Calculations on a pair of neutral Cl and Ru atoms in vacuum (lowest electronic state found, classical scattering by the repulsive part of the potential, by centre-of-mass energy) with scalar-relativistic ωB97M-V (remark: not checked against measurements) yield a momentum-transfer cross section at 100 eV of 3.73 Å², a momentum-transfer cross section at 300 eV of 2.35 Å², a momentum-transfer cross section at 1000 eV of 1.24 Å² and a momentum-transfer cross section at 3000 eV of 0.601 Å².

Calculations on an isolated pair of neutral Ne and Ca atoms (lowest electronic state found, classical scattering by the repulsive part of the potential, by centre-of-mass energy) with scalar-relativistic ωB97M-V (remark: not checked against measurements) yield a momentum-transfer cross section at 100 eV of 2.62 Å², a momentum-transfer cross section at 300 eV of 1.39 Å², a momentum-transfer cross section at 1000 eV of 0.652 Å² and a momentum-transfer cross section at 3000 eV of 0.265 Å².

Calculations on a pair of neutral Si and Rh atoms in vacuum (lowest electronic state found, classical scattering by the repulsive part of the potential, by centre-of-mass energy) with scalar-relativistic ωB97M-V (remark: not checked against measurements) yield a momentum-transfer cross section at 100 eV of 3.57 Å², a momentum-transfer cross section at 300 eV of 2.24 Å², a momentum-transfer cross section at 1000 eV of 1.13 Å² and a momentum-transfer cross section at 3000 eV of 0.545 Å².

Calculations on an isolated pair of neutral Cu and Tc atoms (lowest electronic state found, classical scattering by the repulsive part of the potential, by centre-of-mass energy) with scalar-relativistic CCSD(T) (remark: not checked against measurements; less sure, as one determinant describes the pair poorly) yield a momentum-transfer cross section at 100 eV of 3.91 Å², a momentum-transfer cross section at 300 eV of 2.46 Å², a momentum-transfer cross section at 1000 eV of 1.39 Å² and a momentum-transfer cross section at 3000 eV of 0.758 Å².

With scalar-relativistic CCSD(T), we obtain for an isolated pair of neutral Rh atoms (lowest electronic state found, classical scattering by the repulsive part of the potential, by centre-of-mass energy) (remark: not checked against measurements; less sure, as one determinant describes the pair poorly) a momentum-transfer cross section at 1000 eV of 1.81 Å² and a momentum-transfer cross section at 3000 eV of 0.994 Å².

With scalar-relativistic ωB97M-V, we obtain for a free pair of neutral rhenium atoms (lowest electronic state found, classical scattering by the repulsive part of the potential, by centre-of-mass energy) (remark: not checked against measurements) a momentum-transfer cross section at 100 eV of 5.04 Å², a momentum-transfer cross section at 300 eV of 3.49 Å², a momentum-transfer cross section at 1000 eV of 2.15 Å² and a momentum-transfer cross section at 3000 eV of 1.28 Å².

Calculations on a pair of neutral Ru and Te atoms in vacuum (lowest electronic state found, classical scattering by the repulsive part of the potential, by centre-of-mass energy) with scalar-relativistic ωB97M-V (remark: not checked against measurements) yield a momentum-transfer cross section at 100 eV of 5.39 Å², a momentum-transfer cross section at 300 eV of 3.49 Å², a momentum-transfer cross section at 1000 eV of 1.94 Å² and a momentum-transfer cross section at 3000 eV of 1.06 Å².

With scalar-relativistic r2SCAN, we obtain for a pair of neutral C and La atoms in vacuum (lowest electronic state found, classical scattering by the repulsive part of the potential, by centre-of-mass energy) (remark: not checked against measurements) a momentum-transfer cross section at 100 eV of 2.90 Å², a momentum-transfer cross section at 300 eV of 1.69 Å², a momentum-transfer cross section at 1000 eV of 0.799 Å² and a momentum-transfer cross section at 3000 eV of 0.352 Å².

With scalar-relativistic CCSD(T), we obtain for a pair of neutral K and Tc atoms in vacuum (lowest electronic state found, classical scattering by the repulsive part of the potential, by centre-of-mass energy) (remark: not checked against measurements; less sure, as one determinant describes the pair poorly) a momentum-transfer cross section at 100 eV of 3.99 Å², a momentum-transfer cross section at 300 eV of 2.43 Å², a momentum-transfer cross section at 1000 eV of 1.29 Å² and a momentum-transfer cross section at 3000 eV of 0.631 Å².

With scalar-relativistic LDA, we obtain for a pair of neutral Ni and Hf atoms in vacuum (lowest electronic state found, classical scattering by the repulsive part of the potential, by centre-of-mass energy) (remark: not checked against measurements) a momentum-transfer cross section at 100 eV of 3.88 Å², a momentum-transfer cross section at 300 eV of 2.59 Å², a momentum-transfer cross section at 1000 eV of 1.54 Å² and a momentum-transfer cross section at 3000 eV of 0.865 Å².

Calculations on a pair of neutral Mg and Re atoms in vacuum (lowest electronic state found, classical scattering by the repulsive part of the potential, by centre-of-mass energy) with scalar-relativistic LDA (remark: not checked against measurements) yield a momentum-transfer cross section at 100 eV of 3.77 Å², a momentum-transfer cross section at 300 eV of 2.26 Å², a momentum-transfer cross section at 1000 eV of 1.16 Å² and a momentum-transfer cross section at 3000 eV of 0.584 Å².

Calculations on an isolated pair of neutral Ba and W atoms (lowest electronic state found, classical scattering by the repulsive part of the potential, by centre-of-mass energy) with scalar-relativistic r2SCAN (remark: not checked against measurements) yield a momentum-transfer cross section at 100 eV of 5.74 Å², a momentum-transfer cross section at 300 eV of 3.76 Å², a momentum-transfer cross section at 1000 eV of 2.17 Å² and a momentum-transfer cross section at 3000 eV of 1.22 Å².